First-principles data

1. a-InGaZnO (In:Ga:Zn = 2:2:1), O atom (bonded to 3 Ga at 1.88 to 1.95 Å), quenched sample no. 7, free of defects: r2SCAN with semicore states (remark: such values missed their lab check; a learned potential made the glass) ¹⁷O quadrupolar coupling constant C_Q 6.27 MHz
2. wurtzite-structure Ga0.75Sc0.25N with 12.5% of its cation sites occupied by La, stress-free, one Ga30Sc12La6N48 SQS, most favourable unconstrained ferroelectric reversal path identified in a cell of 48 f.u.: DFT-LDA (remark: not checked against measurements) barrier height for polarization switching 53.9 meV per formula unit
3. beta-Si3N4 (P63/m), C on Si's site next to a vacancy of N, charge 0, spin 1/2, on the N site with 3 Si at a mean 1.73 Å, about Cs symmetry, nucleus: Si with 4 N at 1.72 to 1.78 Å, 2.83 Å from the atom with the most spin, mean of 2 alike: HSE site spin magnetisation (Voronoi-cell integration) 0.012 electrons, s-orbital spin population in the atom's PAW sphere 0.002 electrons, spin-up minus spin-down p occupation in the atom's PAW sphere 0.003 electrons, integrated d spin density inside the atomic PAW sphere 0.002 electrons
4. rearranged clean β-Ga2O3(010) + 10.2 adsorbed HCl per nm², removal of one surface atom as GaCl3(g), 1.37 nm² surface cell: HSE06//r2SCAN+rVV10 (remark: not checked against measurements; a rebuilt layer, which a real surface needn't reach; an upper bound) removal energy at the easiest site found, with any ligands taken from the surface 0.88 eV